Simulation summary

crystal	symmetry	case	method	remark	result
praseodymium iron gallium phosphide PrFe2GaP	No. 107	-	DFT (LDA)	doubtful	formation energy per atom -0.77 eV/atom
PbMgSSe	No. 25	-	DFT (LDA)	-	m_e* 0.40 m_0
scandium aluminum nitride ScAlN2	No. 156	-	DFT-PBEsol	-	bulk modulus K 166 GPa
Zr-Ni-Au-In compound Zr2NiAuIn	No. 65	+3.6% [001]/[010] shear strain	DFT-PBEsol	-	density of states within about 0.2 eV of the Fermi energy 0.586 states/eV per atom; E(ε) − E(0) 5.476 meV per atom; τ_shear 2.652 GPa
Pd-Au compound Pd2Au	No. 71	-	DFT-PBE	-	lowest q = 0 optical phonon frequency ν_opt (minus sign if imaginary) 97.32 cm-1
Hf3N2O3	No. 63	+2.25% strain applied along the [001] axis	DFT-r2SCAN	doubtful	E(ε) − E(0) 5.739 meV per atom
delta1-MoN	-	-	DFT-PBEsol	-	density of states within about 0.2 eV of the Fermi energy 0.532 states/eV per atom; average v_F 6.369 10⁵ m/s
TiSiO4	No. 187	+0.5% strain applied along the [11-20] axis	rigid-ion Morse (force field)	-	E(ε) − E(0) 0.152 meV per atom; uniaxial stress (tension positive) 0.491 GPa